## ordered Ba0.5Ca0.5F [R-3m]
DFT (r2SCAN) results
rms thermal displacement of Ba atoms parallel to c at 298 K: 0.123 Å
rms thermal displacement of Ba atoms normal to the c axis at 298 K: 0.101 Å
rms thermal displacement of Ca atoms parallel to c at 298 K: 0.099 Å
rms thermal displacement of Ca atoms normal to the c axis at 298 K: 0.140 Å
rms thermal displacement of F atoms parallel to c at 298 K: 0.111 Å
rms thermal displacement of F atoms normal to the c axis at 298 K: 0.127 Å

## Cs2LiNd(BO3)2 [Pbcm]
DFT (r2SCAN) results
rms displacement of Cs along the a axis at 298 K: 0.154 Å
Cs rms displacement from equilibrium along b, ⟨u_b²⟩^(1/2), at 298 K: 0.107 Å
rms thermal displacement of Cs atoms parallel to c at 298 K: 0.132 Å
rms displacement of Li along the a axis at 298 K: 0.100 Å
Li rms displacement from equilibrium along b, ⟨u_b²⟩^(1/2), at 298 K: 0.127 Å
rms thermal displacement of Li atoms parallel to c at 298 K: 0.107 Å

## Y3BiS6 [R-3]
r²SCAN+rVV10 results
rms thermal displacement of Y atoms parallel to c at 298 K: 0.097 Å
rms thermal displacement of Y atoms normal to the c axis at 298 K: 0.097 Å
rms thermal displacement of Bi atoms parallel to c at 298 K: 0.104 Å
rms thermal displacement of Bi atoms normal to the c axis at 298 K: 0.100 Å
rms thermal displacement of S atoms parallel to c at 298 K: 0.116 Å
rms thermal displacement of S atoms normal to the c axis at 298 K: 0.101 Å

## La2GeO4(CO3) [P-1]
DFT (r2SCAN) results
rms displacement of La along the a axis at 298 K: 0.079 Å
La rms displacement from equilibrium along b, ⟨u_b²⟩^(1/2), at 298 K: 0.082 Å
rms thermal displacement of La atoms parallel to c at 298 K: 0.075 Å
rms displacement of Ge along the a axis at 298 K: 0.066 Å
Ge rms displacement from equilibrium along b, ⟨u_b²⟩^(1/2), at 298 K: 0.068 Å
rms thermal displacement of Ge atoms parallel to c at 298 K: 0.070 Å

## CdZnSn2As4 [I-4]
r²SCAN+rVV10 results
rms thermal displacement of Cd atoms parallel to c at 298 K: 0.127 Å
rms thermal displacement of Cd atoms normal to the c axis at 298 K: 0.124 Å
rms thermal displacement of Zn atoms parallel to c at 298 K: 0.119 Å
rms thermal displacement of Zn atoms normal to the c axis at 298 K: 0.120 Å
rms thermal displacement of Sn atoms parallel to c at 298 K: 0.099 Å
rms thermal displacement of Sn atoms normal to the c axis at 298 K: 0.102 Å

## ZnGaAlS4 [I-4]
DFT (r2SCAN) results
rms thermal displacement of Zn atoms parallel to c at 298 K: 0.107 Å
rms thermal displacement of Zn atoms normal to the c axis at 298 K: 0.101 Å
rms thermal displacement of Ga atoms parallel to c at 298 K: 0.085 Å
rms thermal displacement of Ga atoms normal to the c axis at 298 K: 0.097 Å
rms thermal displacement of Al atoms parallel to c at 298 K: 0.091 Å
rms thermal displacement of Al atoms normal to the c axis at 298 K: 0.088 Å

## barium digermanate (BaGe2O5) [Cmce]
DFT (r2SCAN) results
rms displacement of Ba along the a axis at 298 K: 0.069 Å
Ba rms displacement from equilibrium along b, ⟨u_b²⟩^(1/2), at 298 K: 0.072 Å
rms thermal displacement of Ba atoms parallel to c at 298 K: 0.096 Å
rms displacement of Ge along the a axis at 298 K: 0.059 Å
Ge rms displacement from equilibrium along b, ⟨u_b²⟩^(1/2), at 298 K: 0.060 Å
rms thermal displacement of Ge atoms parallel to c at 298 K: 0.067 Å

## GaMoO3 [C2/c]
r²SCAN+U results
rms displacement of Ga along the a axis at 298 K: 0.068 Å
Ga rms displacement from equilibrium along b, ⟨u_b²⟩^(1/2), at 298 K: 0.076 Å
rms thermal displacement of Ga atoms parallel to c at 298 K: 0.076 Å
rms displacement of Mo along the a axis at 298 K: 0.067 Å
Mo rms displacement from equilibrium along b, ⟨u_b²⟩^(1/2), at 298 K: 0.069 Å
rms thermal displacement of Mo atoms parallel to c at 298 K: 0.066 Å

## K2AgP [Cmcm]
r²SCAN+rVV10 results
rms displacement of P along the a axis at 298 K: 0.148 Å
P rms displacement from equilibrium along b, ⟨u_b²⟩^(1/2), at 298 K: 0.109 Å
rms thermal displacement of P atoms parallel to c at 298 K: 0.121 Å

## rhombohedral lanthanum cobalt manganese oxide
r²SCAN+U results
rms thermal displacement of La atoms parallel to c at 298 K: 0.076 Å
rms thermal displacement of La atoms normal to the c axis at 298 K: 0.073 Å
rms thermal displacement of Co atoms parallel to c at 298 K: 0.062 Å
rms thermal displacement of Co atoms normal to the c axis at 298 K: 0.061 Å
rms thermal displacement of Mn atoms parallel to c at 298 K: 0.055 Å
rms thermal displacement of Mn atoms normal to the c axis at 298 K: 0.054 Å

## Sr3BiO6 [R-3]
DFT (r2SCAN) results
rms thermal displacement of Sr atoms parallel to c at 298 K: 0.099 Å
rms thermal displacement of Sr atoms normal to the c axis at 298 K: 0.089 Å
rms thermal displacement of Bi atoms parallel to c at 298 K: 0.084 Å
rms thermal displacement of Bi atoms normal to the c axis at 298 K: 0.079 Å
rms thermal displacement of O atoms parallel to c at 298 K: 0.110 Å
rms thermal displacement of O atoms normal to the c axis at 298 K: 0.101 Å

## thallium cadmium trichloride (TlCdCl3) [Pnma]
r²SCAN+rVV10 results
rms displacement of Cl along the a axis at 298 K: 0.144 Å
Cl rms displacement from equilibrium along b, ⟨u_b²⟩^(1/2), at 298 K: 0.135 Å
rms thermal displacement of Cl atoms parallel to c at 298 K: 0.141 Å